First-principles data

crystal	system	method	remark	result
perovskite SrTiO$_3$:La,Ga (4 La_Sr + 4 Ga_Ti per 8 f.u.)	one SQS supercell relaxed to zero stress, P1 symmetry	HSE06 on r2SCAN+rVV10 geometries	not checked against measurements	calculated E$_g$ 4.10 eV
tetragonal (P42/nmc) HfO2 with Si on 3.12% of the cation sites and uncompensated vacancies on 3.12% of the O sites	stress-free, one quasi-random Hf31SiO62 cell	r²SCAN	not checked against measurements; the tetragonal cell has distorted in this method	calculated E$_g$ (counting any defect levels) 1.85 eV
monoclinic (P21/c) HfO2 with Y on 12.5% of the cation sites, Ce on 6.25% of the cation sites and compensating vacancies on 3.12% of the O sites	stress-free, one quasi-random Hf26Y4Ce2O62 cell	HSE06 on r2SCAN+rVV10 geometries	not checked against measurements	calculated E$_g$ (counting any defect levels) 3.72 eV
zinc- and tantalum-codoped wurtzite GaN, with 33.3% and 16.7% of cation sites occupied, respectively	0 GPa, one Ga$_{24}$Zn$_{16}$Ta$_8$N$_{48}$ quasirandom supercell, lowest of the unconstrained ferroelectric switching paths found, 48 formula units	HSE06 on r2SCAN+rVV10 geometries	-	calculated E$_g$ (at the transition state) 2.51 eV
wurtzite GaN with Ca on 33.3% of the cation sites and Ta on 16.7% of the cation sites	stress-free, one quasi-random Ga24Ca16Ta8N48 cell, uniform polarization reversal through the layered hexagonal structure	HSE06 on r2SCAN+rVV10 geometries	-	calculated E$_g$ (at the transition state) 2.38 eV
cerium-doped ZrO$_2$ in the polar Pca2_1 phase, Ce on 3.12% of cation sites	zero stress, one Zr$_{31}$CeO$_{64}$ special quasirandom structure (SQS)	HSE	not checked against measurements	calculated E$_g$ (counting any defect levels) 4.14 eV
wurtzite ZnO with 50% Cd on the cation sublattice	stress-free, one Zn$_{24}$Cd$_{24}$O$_{48}$ SQS, homogeneous ferroelectric reversal along the path through the layered-hexagonal nonpolar reference	HSE06 on r2SCAN+rVV10 geometries	-	calculated E$_g$ (at the transition state) 1.71 eV
Hf$_{0.5}$Zr$_{0.5}$O$_2$ in the polar orthorhombic Pca2_1 phase	(001) thin film, in-plane biaxial strain -2%, one Hf$_{16}$Zr$_{16}$O$_{64}$ quasirandom supercell, homogeneous ferroelectric switching with the path passing through the tetragonal polymorph	HSE06 on r2SCAN+rVV10 geometries	-	calculated E$_g$ (at the transition state) 6.01 eV
HfO$_2$ in the polar orthorhombic Pca2_1 phase	in-plane cell vectors of the polar phase's (001) plane scaled by +3% biaxial strain, own orientation of lowest energy	r²SCAN	not checked against measurements	calculated E$_g$ 4.98 eV
rutile-phase TiO$_2$ containing 2 Al in place of Ti and 1 vacant O site per 16 formula units	(110) film, biaxial strain ε = +2%, minimum-energy configuration among those sampled, Cm space group	DD-PBE0 on r2SCAN+rVV10 geometries	not checked against measurements; the rutile cell can't hold a distortion that may lower it; for one orientation of the dopants	calculated E$_g$ 3.33 eV
polar orthorhombic (Pca21) HfO2 with Si on 6.25% of the cation sites	(001) film at -3% biaxial strain, one quasi-random Hf30Si2O64 cell, lowest unconstrained path found for polarization reversal in 32 formula units	HSE06 on r2SCAN+rVV10 geometries	-	calculated E$_g$ (at the transition state) 6.01 eV
t-phase ZrO$_2$ (P42/nmc) with 18.8% Er (cation-site basis) and 4.69% compensating O vacancies (O-site basis)	zero stress, one Zr$_{26}$Er$_6$O$_{61}$ special quasirandom structure (SQS)	HSE	not checked against measurements; the tetragonal cell is distorted, and is tetragonal only on average; nearer to cubic than to tetragonal; 4f levels left out	calculated E$_g$ (counting any defect levels) 5.43 eV
TiO$_2$ in the rutile structure with Zn on 2 of the Ti sites and vacancies on 2 of the O sites in 8 formula units	most stable configuration found, fully relaxed cell, P1 symmetry	HSE06 on r2SCAN+rVV10 geometries	not checked against measurements; the rutile cell is probably only metastable	calculated E$_g$ 4.11 eV
Hf$_{0.5}$Zr$_{0.5}$O$_2$ (polar orthorhombic, Pca2_1) co-doped with Y on 6.25% and Sc on 6.25% of cation sites, with charge-compensating vacancies on 3.12% of the O sublattice	cell relaxed to zero stress, single Hf$_{14}$Zr$_{14}$Y$_2$Sc$_2$O$_{62}$ SQS, all units switched together through Pbcm, oxygen penetrating the cation planes	HSE06 on r2SCAN+rVV10 geometries	the polar phase is strongly distorted	calculated E$_g$ (at the transition state) 5.13 eV
Sc-doped polar orthorhombic ZrO$_2$ (Pca2₁) with Sc on 6.25% of cation sites and charge-compensating vacancies on 1.56% of O sites	(111) thin film under -1% biaxial strain, one quasirandom Zr$_{30}$Sc$_2$O$_{63}$ supercell	HSE06 on r2SCAN+rVV10 geometries	not checked against measurements	calculated E$_g$ (counting any defect levels) 4.90 eV
rutile cell of 8 TiO$_2$ formula units with substitution of 1 Zn for Ti and 2 F for O	most stable of the configurations tested, unstressed C2/m structure	DD-PBE0 on r2SCAN+rVV10 geometries	not checked against measurements	calculated E$_g$ 3.56 eV
wurtzite AlN with 8.33% Lu on the cation sublattice	zero stress, one Al$_{44}$Lu$_4$N$_{48}$ special quasirandom structure (SQS)	HSE	this method missed its lab check	calculated E$_g$ (counting any defect levels) 5.16 eV
rock salt AlN with Yb on 25% of the cation sites	stress-free, one quasi-random Al36Yb12N48 cell	HSE06 on r2SCAN+rVV10 geometries	this method missed its lab check; 4f levels left out	calculated E$_g$ (counting any defect levels) 3.08 eV
B3-type AlN with Ga at 8.33% cation-site occupancy	zero stress, one Al$_{44}$Ga$_4$N$_{48}$ special quasirandom structure (SQS)	r2SCAN+rVV10	the same calculation in HSE06 missed its lab check	calculated E$_g$ (counting any defect levels) 3.87 eV
rutile-phase TiO$_2$ containing 2 Al in place of Ti and 1 vacant O site per 24 formula units	lowest arrangement found, stress-free, space group Amm2	LDA	not checked against measurements	calculated E$_g$ 1.89 eV
P42/nmc HfO$_2$ containing 3.12 cation% La, 3.12 cation% Al and compensating vacancies on 1.56% of O sites	zero stress, one Hf$_{30}$LaAlO$_{63}$ special quasirandom structure (SQS)	HSE06 on r2SCAN+rVV10 geometries	not checked against measurements; the tetragonal cell is distorted, and is tetragonal only on average	calculated E$_g$ (counting any defect levels) 5.96 eV
cubic rocksalt (B1) Al$_{0.83}$Sc$_{0.17}$N with 16.7% lutetium substitution on the cation sublattice	zero stress, one Al$_{32}$Sc$_8$Lu$_8$N$_{48}$ special quasirandom structure (SQS)	GGA-PBEsol	the same calculation in HSE06 missed its lab check	calculated E$_g$ (counting any defect levels) 1.00 eV
Ca-doped polar orthorhombic ZrO$_2$ (Pca2₁) with Ca on 3.12% of cation sites and charge-compensating vacancies on 1.56% of O sites	(111) thin film under +3% biaxial strain, one quasirandom Zr$_{31}$CaO$_{63}$ supercell	HSE06 on r2SCAN+rVV10 geometries	not checked against measurements	calculated E$_g$ (counting any defect levels) 5.11 eV
La-doped polar orthorhombic HfO$_2$ (Pca2₁) with La on 6.25% of cation sites and charge-compensating vacancies on 1.56% of O sites	zero external stress, one special quasi-random Hf$_{30}$La$_2$O$_{63}$ cell, domain-wall-free switching with interchange of the spacer and polar layers	HSE06 on r2SCAN+rVV10 geometries	another path to the same state is lower	calculated E$_g$ (at the transition state) 5.20 eV
Gd/Ta co-substituted rutile TiO$_2$ (1 Gd and 1 Ta per 8 f.u., each replacing one Ti)	most stable configuration found, fully relaxed cell, P1 symmetry	DD-PBE0 on r2SCAN+rVV10 geometries	not checked against measurements; 4f levels left out	calculated E$_g$ 3.48 eV
non-polar orthorhombic Hf$_{0.5}$Zr$_{0.5}$O$_2$ (space group Pbcn) doped with 12.5 cat.% Bi and charge-balanced by oxygen vacancies on 3.12% of oxygen sites	zero stress, one Hf$_{14}$Zr$_{14}$Bi$_4$O$_{62}$ special quasirandom structure (SQS)	GGA-PBEsol	not checked against measurements	calculated E$_g$ (counting any defect levels) 2.79 eV
two-layer WSe$_2$/MoSSe heterostack (bottom to top: WSe$_2$, then S-Mo-Se, on sites AbA CaC)	registry given bottom first, anions in caps, strained to a shared lattice constant a	HSE06 on r2SCAN+rVV10 geometries	not checked against measurements	calculated E$_g$ 0.89 eV
AlN (wurtzite), Zr content 6.25% of cation sites, compensating cation vacancies 2.08% of cation sites	(0001) thin film under -3% biaxial strain, one quasirandom Al$_{44}$Zr$_3$N$_{48}$ supercell	r²SCAN	the same calculation in HSE06 missed its lab check	calculated E$_g$ (counting any defect levels) 2.85 eV
HfSe$_2$/In$_2$S$_3$ heterobilayer with polar α-In$_2$Se$_3$-type In$_2$S$_3$	HfSe$_2$ (1×1) on the four-coordinate face of the polar monolayer (1×1), the latter strained to match and polarized toward the interface	rev-vdW-DF2	not checked against measurements	calculated E$_g$ 0.26 eV
monoclinic (P21/c) Hf0.5Zr0.5O2 with Te on 3.12% of the cation sites	stress-free, one quasi-random Zr16Hf15TeO64 cell	HSE06 on r2SCAN+rVV10 geometries	not checked against measurements	calculated E$_g$ (counting any defect levels) 4.44 eV
cerium-doped ZrO$_2$ in the polar Pca2_1 phase, Ce on 6.25% of cation sites	epitaxially strained to the (111) plane of the polar phase at -3% biaxial strain, in its own lowest-energy orientation, single Zr$_{30}$Ce$_2$O$_{64}$ SQS	r2SCAN+rVV10	not checked against measurements	calculated E$_g$ (counting any defect levels) 2.49 eV
anatase TiO2 with 1 Sn for Ti in 8 formula units	(001) film at 0% biaxial strain, space group P-42m	GGA-PBEsol	not checked against measurements	calculated E$_g$ 2.18 eV